Simulation summary

r²SCAN predicts that cubic TiRh2Be [No. 225] has a crystal density of 8.58 g/cm³, an E_compound − E_competing phases of -80 meV atom⁻¹, a cohesive energy per atom of 5.71 eV/atom and a density of states at the Fermi level of 0.08 per eV per atom.